Computed values

The band of the symmetric N-C stretch of CH2 bonded to C and N (mixed with the rock of CH3 bonded to C; C-C stretch of CH3 bonded to C; one mode per cell) at the reacting site after the step O-H* + Hf(NEt2)4 → O-Hf(NEt2)3* + HNEt2 on α-cristobalite SiO2(101) slab bearing 4.9 single silanols (≡Si-OH) per square nanometer of surface (1.6 nm² cell) was studied in rev-vdW-DF2 (remark: the product may have lower forms), where its mean length of the stretching bonds equals 1.483 Å. The reaction Al-N + H2S → Al-SH + H-N of one molecule with one Al-N bond in amorphous-phase AlN (at one 1.87 Å bond picked as typical, with the attacked Al bonded to 4 N, and the leaving N to 3 Al at angles of 110° and 114° to the bond) was studied in r2SCAN+rVV10 (remark: this method missed its lab check on reaction energies; a learned potential made the glass; other bonds change too; the search is unsure in glasses with a metal; the molecule falls apart with no barrier; the attacked bond doesn't fully break), where its free energy of reaction (each gas at 1 bar, 25 °C) equals 4.24 eV, its free energy of reaction (each gas at 1 bar, 400 °C) equals 4.93 eV and its free energy of reaction (each gas at 1 bar, 900 °C) equals 5.82 eV. Within ωB97M-V/SMD//B3LYP-D4, HF-induced splitting of Si(OH)3-OSi(OH)3 (SiO2 model cluster) at its Si–O bond under aqueous conditions (6 further explicit waters, etchant at 1 mol/L, associative path) (remark: this method missed its lab check) is found to have a Gibbs energy of the product complex relative to the separated reactants (25 °C) of -3.1 kJ/mol. Within RPBE ΔSCF on r2SCAN+rVV10 geometries, an O atom (in CO; bonded to C) of reacted COS (split into CO (on Co) and S (on Co)) on clean Co(0001) (coverage 1.19 per nm²) (remark: not checked against measurements; other products may be lower) is found to have a core-level O 1s binding-energy shift (relative to O bonded to C in gaseous COS, after adding the adsorbate-free surface's work function) of -4.77 eV. Within DFT-HSE06, a single silicon vacancy near the boundary between SiO2 and (110) Si0.75Ge0.25 epitaxially strained to Si (6.7 Å into the Si0.75Ge0.25 from interface 1, at a site bonded to 2 Ge + 2 Si) (remark: one site in one model; one charge is only metastable; this method missed its lab check) is found to have a vertical level above valence band of Si0.75Ge0.25 (charge +1 to 0) of 0.12 eV, a relaxation energy after the vertical transition (charge +1 to 0) of 0.42 eV and a mass-weighted displacement ΔQ between the charge states (+1/0) of 12.4 amu^½ Å. Within DFT-r2SCAN, cubic BN (F-43m) containing 1.3×10²¹ cm⁻³ substitutional Ge on B sites (1.56% site fraction) (periodic array of neutral dopants, at the undoped r2SCAN lattice, no spin-orbit coupling) (remark: not checked against measurements) is found to have a shift of the valence band edge on doping (aligned at the host's cores) of -0.039 eV, a spectral weight kept by the valence band edge of 99 %, a share of the valence band edge on Ge of 0.3 %, a shift of the conduction band edge on doping (aligned at the host's cores) of -0.134 eV, a spectral weight kept by the conduction band edge of 98 % and a share of the conduction band edge on Ge of 6.1 %. the pre-reactive complex of the abstraction SiH3N(CH3)2 + Br → SiH3N(CH2)(CH3) + HBr in the gas phase (doublet) was studied in ωB97X-D3(BJ), where its entropy at 298 K and 1 bar relative to the separated reactants equals -120.7 J/(mol K), its N-Br distance (additional bond between the two reactants) equals 2.52 Å, its N-Br Mayer bond order (additional bond between the two reactants) equals 0.40, its total Hirshfeld charge on the first reactant's atoms equals 0.22 e and its net spin population on the first reactant's atoms equals 0.40. Within PBEsol ΔSCF on r2SCAN+rVV10 geometries, a Br atom (bonded to Al of the surface; accepting an H bond from O) of reacted HBr (split into Br (on Al) and H (on O)) on hydroxylated α-Al2O3(0001), with 5.1 terminal OH and 5.1 bridging OH per nm² (coverage 0.73 per nm²) (remark: not checked against measurements; other products may be lower) is found to have a core-level Br 3d5/2 binding-energy shift (relative to Br bonded to H in gaseous HBr) of -2.70 eV. individual Pb atom on a free-standing 1H-WSe2 membrane with a hole of one W atom and the six Se atoms bonded to it was studied in r2SCAN+rVV10 (remark: not checked against measurements; the empty opening is metastable; the atom falls into the opening, which then holds it; leaving the opening costs more), where its barrier to pass through the sheet from where it lands equals 0.00 eV. Within HSE06-D3(BJ)//r2SCAN+rVV10, the reaction Zr(PEt3)* + PEt3(g) → Zr(PEt3)2* at a top Zr atom (originally bonded to 6 F; already out on the surface, 6.4 Å from its lattice site) on fluorinated (-111) facet of m-ZrO2 carrying 18.0 F per square nanometre (in a rebuilt form of the surface, 1.33 nm² cell) (remark: not checked against measurements; a state may be metastable; crowded by its periodic images; the surface has many rebuilt forms, and lower ones may exist; the surface is metastable, as it has a lower form) is found to have a reaction energy of the ligand's uptake of -1.74 eV. the third activated complex formed as the HF2⁻ ion breaks the Si–N bond of SiF3-N(SiH3)2 (a cluster mimicking silicon nitride) in aqueous solution (6 further explicit waters, etchant at 1 mol/L, associative path; at this point: 2 H transfers) was studied in ωB97M-V/SMD//B3LYP-D4, where its Si-N Wiberg bond order (bond to the leaving group) equals 0.53, its intrinsic atomic orbital charge on the central Si equals 1.95 e and its intrinsic atomic orbital charge on the leaving N equals -1.30 e. Within DFT-r2SCAN, an O atom (bonded to 3 Ga; 2.42 Å from the defect) (the higher in coupling of 2 such) at an O vacancy with two H 4.2 and 7.2 Å away (charge +2; as one H on metal and a hydroxyl; the missing O was bonded to 3 Ga; the metals nearest to the vacant site are Ga at 1.9 Å, Ga at 2.2 Å, Ga at 2.3 Å, Ga at 3.0 Å and Ga at 3.0 Å) in amorphous indium gallium oxide with an atomic In:Ga ratio of 1:5 (remark: such values missed their lab check; a learned potential made the glass) is found to have a quadrupole coupling C_Q of ¹⁷O of 5.73 MHz and a field-gradient asymmetry η of 0.37.